1. LaAuSTe in R-3m: rev-vdW-DF2 density of states within about 0.2 eV of the Fermi level 0.025 states/eV per atom
2. Ti2SnSe6 in P-31m, keeping the Hf2SnSe6 lattice: r²SCAN+D3(BJ) density of states within about 0.2 eV of the Fermi level 0.221 states/eV per atom, shear modulus (Hill average) 11.57 GPa, Young's modulus (Hill average) 28.53 GPa, elastic constant C11 73.40 GPa, elastic constant C12 27.42 GPa, elastic constant C13 5.50 GPa
3. layered perovskite Sr2VO4, (100) biaxial strain, ε = -1.5%: DFT-PBEsol density of states within about 0.2 eV of the Fermi level 0.336 states/eV per atom, spin polarisation near the Fermi level 82.99 %, largest spin moment on one atom 0.731 μB, energy relative to the unstrained cell 5.793 meV/atom, mean in-plane stress, positive in tension -4.605 GPa
4. ScIrCoGe in F-43m: SCAN density of states within about 0.2 eV of the Fermi level 0.294 states/eV per atom, mean Fermi velocity 5.278 10⁵ m/s, spin polarisation near the Fermi level 74.72 %, largest spin moment on one atom 1.383 μB
5. Ti5N4 in R-3m: DFT-PBEsol density of states within about 0.2 eV of the Fermi level 0.624 states/eV per atom
6. MnFeRhGe in F-43m: DFT-HSE06 (remark: doubtful: the run may have ended in a false, metastable or unconverged electronic or spin state) density of states within about 0.2 eV of the Fermi level 0.645 states/eV per atom, spin polarisation near the Fermi level -49.06 %, largest spin moment on one atom 3.753 μB
7. Au2NiSn in R3m, applied [1-100]–[0001] shear of +3.6%: DFT-PBEsol density of states within about 0.2 eV of the Fermi level 0.545 states/eV per atom, mean Fermi velocity 6.228 10⁵ m/s, energy relative to the unstrained cell 1.135 meV/atom, shear stress 0.590 GPa
8. Ba2RuZnO6 in Fm-3m: BEEF-vdW (remark: not the ground state) density of states within about 0.2 eV of the Fermi level 0.522 states/eV per atom, spin polarisation near the Fermi level 98.92 %, largest spin moment on one atom 1.277 μB
9. Au2InBi in P4/mmm, ε_[100] = -2.25%, uniaxial: HSEsol (remark: doubtful: the k-mesh, or the interpolation on it, may be too coarse) density of states within about 0.2 eV of the Fermi level 0.400 states/eV per atom, mean Fermi velocity 10.04 10⁵ m/s, energy relative to the unstrained cell -2.208 meV/atom, uniaxial stress, positive in tension 1.126 GPa
10. YNi2B2C in I4/mmm, applied [001]–[100] shear of +1.5%: DFT-PBEsol density of states within about 0.2 eV of the Fermi level 0.476 states/eV per atom, energy relative to the unstrained cell 0.465 meV/atom, shear stress 0.939 GPa
11. NpP in P-6m2: DFT-PBEsol density of states within about 0.2 eV of the Fermi level 2.644 states/eV per atom, mean Fermi velocity 1.097 10⁵ m/s, spin polarisation near the Fermi level 90.86 %, shear modulus (Hill average) 28.66 GPa, Young's modulus (Hill average) 77.58 GPa, largest spin moment on one atom 3.297 μB; vs expt.: NpP (NaCl type, Fm-3m): ordered moment = 2.3 μB (for Np, larger of two moments in 3+3- structure)
12. LiO3 in Imm2, +3.6% shear strain between [010] and [100]: DFT-PBEsol density of states within about 0.2 eV of the Fermi level 0.190 states/eV per atom, mean Fermi velocity 3.514 10⁵ m/s, energy relative to the unstrained cell 1.152 meV/atom, shear stress 1.087 GPa
13. MoZn5 in P-62m: HISS density of states within about 0.2 eV of the Fermi level 0.331 states/eV per atom
14. B1 LaP: AM05 density of states within about 0.2 eV of the Fermi level 0.126 states/eV per atom
15. Hf4CuAl in P4/mmm: r²SCAN-L density of states within about 0.2 eV of the Fermi level 0.680 states/eV per atom
16. CrVMoN3 in P3m1: DFT (LDA) density of states within about 0.2 eV of the Fermi level 0.608 states/eV per atom, spin polarisation near the Fermi level -1.70 %, largest spin moment on one atom 1.566 μB